DFT results

According to DFT-PBEsol, the CdInPSe(11-20) surface (R3m, #160) (t_film = 10.5 Å) has a conduction band minimum below the vacuum level of 4.29 eV. At the DFT-PBEsol level, a freestanding sheet of Au2BrI (remark: doubtful) shows a conduction band minimum below the vacuum level of 2.98 eV. According to DFT (r2SCAN), the LaPtBi(11-20) surface (P6_3mc, #186) (t_film = 7.1 Å) has a conduction band minimum below the vacuum level of 3.54 eV. According to hybrid DFT (HSE06), the K4H3F(100) surface (I4/mmm, #139) (t_film = 13.7 Å) has a conduction band minimum below the vacuum level of 0.62 eV. At the hybrid DFT (HSE06) level, the (010) surface of AgSbSe (Pnma) (6.4 Å film) shows a conduction band minimum below the vacuum level of 3.98 eV. At the DFT-PBEsol level, the anti-K2NiF4-type K4OBr2(100) surface (t_film = 12.8 Å) shows a conduction band minimum below the vacuum level of 1.65 eV. According to HISS+SOC, the (11-20) surface of W2MoSiC4 (P3m1) (4.7 Å film) (remark: doubtful: this k-mesh is coarse for a metal) has a conduction band minimum below the vacuum level of 4.43 eV. According to hybrid DFT (HSE06), the GaB3N3P(11-20) surface (P3m1, #156) (t_film = 4.3 Å) has a conduction band minimum below the vacuum level of 4.16 eV. According to optB88-vdW, the ZnSiO3(010) surface (Pnc2, #30) (t_film = 14.4 Å) has a conduction band minimum below the vacuum level of 3.80 eV. According to DFT (r2SCAN), a phosphorus substitutional on nitrogen in a sheet of HfNAt (1-in-8 replacement) (remark: doubtful) has a conduction band minimum below the vacuum level of 3.91 eV. According to DFT (r2SCAN), the RbAuSe(100) surface (Cmcm, #63) (t_film = 10.1 Å) has a conduction band minimum below the vacuum level of 2.19 eV. According to DFT-PBEsol, the ThTlTe2Br(010) surface (P2_1/m, #11) (t_film = 6.7 Å) has a conduction band minimum below the vacuum level of 4.12 eV.